Calculated properties

We ran PBEsol ΔSCF on r²SCAN+rVV10 geometries on a C atom (in C2H5; bonded to 2 H and C, and to 2 Cu of the surface) of the adsorbed product of the step ZnEt2 → ZnEt* + Et* on bare (100)-oriented copper surface (adsorbed at a surface density of 0.99 × 10¹⁴ per cm²) (remark: its lab check passed, but had no case like this; the product may have lower forms) and found that its binding energy of the C 1s photoemission line (zero at the Fermi level, calibrated using one measured line) is 283.56 eV. We ran PBEsol ΔSCF on r²SCAN+rVV10 geometries on a C atom (bonded to H, N and C; one of 2 alike) of intact adsorbed pyridine on fluorinated w-ZnO(10-10), 11.9 F nm⁻² (adsorbed at a surface density of 0.75 × 10¹⁴ per cm²) (remark: its lab check passed, but had no case like this; the surface is metastable, as it has a lower form; a bond of the surface opens) and found that its binding energy E_b of the carbon 1s level with respect to the vacuum level of the surface without adsorbates (calibrated to one measured line) is 292.37 eV. We ran HSE06 ΔSCF on r²SCAN+rVV10 geometries on a C atom (in C8H26N4Sn; bonded to 3 H and N; one of 8 alike) of reacted Sn(NMe2)4 (turned into C8H26N4Sn (with H2 from the slab, on Ge)) on dimerized (100) face of Si0.5Ge0.5, each dimer carrying OH on its silicon atom and H on its germanium atom, with the OH groups zigzagging from side to side along the row (adsorbed at a surface density of 0.82 × 10¹⁴ per cm²) (remark: its lab check passed, but had no case like this; one random arrangement of the alloy; other products may be lower) and found that its binding energy E_b of the carbon 1s level with respect to the vacuum level of the surface without adsorbates (calibrated to one measured line) is 290.11 eV. We ran r²SCAN ΔSCF on r²SCAN+rVV10 geometries on a C atom (bonded to 2 H and 2 C; one of 2 alike) of intact adsorbed Ru(EtCp)2 on bare Cu2O(111) (coverage 0.81 per nm²) (remark: its lab check passed, but had no case like this; another termination may be more stable; the surface is metastable, as it has a lower form) and found that its binding energy E_b of the carbon 1s level with respect to the vacuum level of the surface without adsorbates (calibrated to one measured line) is 290.26 eV. When a C atom (in C5H12CuNO; bonded to 3 H and N; one of 2 alike) of the adsorbed product of the step Si-H* + Cu(dmap)2 → Si-Cu(dmap)* + Hdmap (dmap = 1-dimethylamino-2-propoxo) on H-terminated Si(100)-(2×1) (one H per dimer atom) (adsorbed at a surface density of 0.85 × 10¹⁴ per cm²) is calculated with HSE06 ΔSCF on r²SCAN+rVV10 geometries (remark: its lab check passed, but had no case like this; the product may have lower forms), the binding energy E_b of the carbon 1s level with respect to the vacuum level of the surface without adsorbates (calibrated to one measured line) is 290.62 eV. We ran RPBE ΔSCF on r²SCAN+rVV10 geometries on a C atom (in C6MoO6; bonded to O and Mo, and to 3 Ta of the surface; one of 4 alike) of reacted Mo(CO)6 (split into C5MoO5 (on Ta) and CO (on Ta)) on bare θ-TaN(0001), ending in Ta (coverage 1.12 per nm²) (remark: its lab check passed, but had no case like this; the surface is metastable, as it has a lower form; other products may be lower) and found that its binding energy of the C 1s photoemission line (zero at the Fermi level, calibrated using one measured line) is 284.47 eV. We ran HSE06 ΔSCF on r²SCAN+rVV10 geometries on a C atom (in a molecule with no bond to the surface; bonded to 3 F and C) of intact adsorbed CF3COOH on α-cristobalite SiO2(101) with 2.4 OSiMe3 and 2.4 OH per nm² (coverage 0.61 per nm²) (remark: its lab check passed, but had no case like this; one of several forms of this termination; at best metastable, as a reacted form is lower) and found that its binding energy E_b of the carbon 1s level with respect to the vacuum level of the surface without adsorbates (calibrated to one measured line) is 298.17 eV. We ran HSE06 ΔSCF on r²SCAN+rVV10 geometries on a C atom (bonded to 3 H and C; one of 3 alike) of intact adsorbed GaEt3 on pristine GaAs (110) facet (adsorbed at a surface density of 0.74 × 10¹⁴ per cm²) (remark: its lab check passed, but had no case like this; at best metastable, as a reacted form is lower) and found that its binding energy E_b of the carbon 1s level with respect to the vacuum level of the surface without adsorbates (calibrated to one measured line) is 289.10 eV. When a C atom (bonded to H, 2 C and Hf; one of 5 alike) of intact adsorbed HfCp(NMe2)3 on monoclinic HfO2(-111) fluorinated to 18.3 F atoms/nm² (adsorbed at a surface density of 0.76 × 10¹⁴ per cm²) is calculated with PBEsol ΔSCF on r²SCAN+rVV10 geometries (remark: its lab check passed, but had no case like this; the surface is metastable, as it has a lower form; a bond of the surface opens), the binding energy E_b of the carbon 1s level with respect to the vacuum level of the surface without adsorbates (calibrated to one measured line) is 291.17 eV. We ran PBEsol ΔSCF on r²SCAN+rVV10 geometries on a C atom (in C9H17N2Zr; bonded to 3 H and N; C-N 1.47 Å; one of 2 alike) of the adsorbed product of the step O-H* + ZrCp(NMe2)3 → O-Zr(C5H5)(NMe2)2* + HNMe2 on (001)-oriented monoclinic ZrO2 after surface hydroxylation (7.5 × 10¹⁴ OH/cm² in bridging sites) (adsorbed at a surface density of 0.93 × 10¹⁴ per cm²) (remark: its lab check passed, but had no case like this; the product may have lower forms) and found that its binding energy E_b of the carbon 1s level with respect to the vacuum level of the surface without adsorbates (calibrated to one measured line) is 290.34 eV. When a C atom (in CH3; bonded to 3 H, and to Si of the surface) of reacted SiMe3(NHSiMe3) (split into C5H16NSi2 (on N and Si) and CH3 (on Si)) on pristine (0001) facet of β-phase Si3N4 (adsorbed at a surface density of 0.67 × 10¹⁴ per cm²) is calculated with r²SCAN ΔSCF on r²SCAN+rVV10 geometries (remark: its lab check passed, but had no case like this; the surface is metastable, as it has a lower form; other products may be lower), the binding energy E_b of the carbon 1s level with respect to the vacuum level of the surface without adsorbates (calibrated to one measured line) is 289.01 eV. When a C atom (bonded to O and Co, and to N of the surface) of intact adsorbed CoCp(CO)2 on pristine GaN (10-10) facet (adsorbed at a surface density of 1.01 × 10¹⁴ per cm²) is calculated with r²SCAN ΔSCF on r²SCAN+rVV10 geometries (remark: its lab check passed, but had no case like this; less sure, as electrons probably drifted into a level that the hole pulls down), the binding energy E_b of the carbon 1s level with respect to the vacuum level of the surface without adsorbates (calibrated to one measured line) is 291.92 eV. We ran PBEsol ΔSCF on r²SCAN+rVV10 geometries on a C atom (in C2H6In; bonded to 3 H and In; C-In 2.17 Å) of the adsorbed product of the step O-H* + InMe3 → O-InMe2* + CH4 on hydroxylated bixbyite Y2O3(111), with 3.1 bridging OH per nm² (coverage 0.52 per nm²) (remark: its lab check passed, but had no case like this; the product may have lower forms) and found that its binding energy E_b of the carbon 1s level with respect to the vacuum level of the surface without adsorbates (calibrated to one measured line) is 287.78 eV. We ran RPBE ΔSCF on r²SCAN+rVV10 geometries on a C atom (in C12H9Co2O6; bonded to C and 2 Co, and to Pt of the surface) of reacted dicobalt hexacarbonyl tert-butylacetylene (split into C12H9Co2O6 (on Pt) and H (on Pt)) on bare Pt(111) (coverage 0.94 per nm²) (remark: its lab check passed, but had no case like this; other products may be lower) and found that its binding energy of the C 1s photoemission line (zero at the Fermi level, calibrated using one measured line) is 283.44 eV. When a C atom (bonded to 2 F and C, and to Ge of the surface; C-F 1.37 Å, C-C 1.50 Å, C-surface Ge 2.05 Å) of intact adsorbed hexafluorobutadiene on bare Ge(100), with buckled dimers (p(2×2)) (coverage 0.78 per nm²) is calculated with HSE06 ΔSCF on r²SCAN+rVV10 geometries (remark: its lab check passed, but had no case like this), the binding energy E_b of the carbon 1s level with respect to the vacuum level of the surface without adsorbates (calibrated to one measured line) is 293.19 eV. We ran r²SCAN ΔSCF on r²SCAN+rVV10 geometries on a C atom (in C2H6N; bonded to 3 H and N; one of 2 alike) of reacted Hf(NMe2)4 (split into C6H18HfN3 (on O and Ti) and C2H6N (on Ti)) on clean rutile TiO2(110) surface (adsorbed at a surface density of 0.87 × 10¹⁴ per cm²) (remark: its lab check passed, but had no case like this; other products may be lower) and found that its binding energy E_b of the carbon 1s level with respect to the vacuum level of the surface without adsorbates (calibrated to one measured line) is 291.19 eV.